{"formula": "LiCaAs", "sg": "Pnma", "case": "(100) surface", "xc": "r2SCAN+rVV10", "specific surface energy [J/m2]": 1.01}
{"formula": "monoclinic SnEuI4(102) surface", "sg": "P2_1", "xc": "DFT (r2SCAN)", "remark": "perhaps lowered by a distortion", "specific surface energy [J/m2]": 0.12}
{"formula": "Nb4CoSi", "sg": "P4/mcc", "case": "(102) surface, no spin", "xc": "DFT-PBEsol", "specific surface energy [J/m2]": 2.80}
{"formula": "Sc3TiO6", "sg": "R-3", "case": "(12-32) surface", "xc": "DFT (r2SCAN)", "specific surface energy [J/m2]": 1.46}